Simulation summary

HSE06+D3 gives zinc-blende magnesium selenide (space group F-43m) a formation energy per atom of -1.40 eV/atom. As measured, MgSe (phase not stated) has a formation enthalpy of -65.2 kcal/mol, or -1.41 eV/atom (298 K).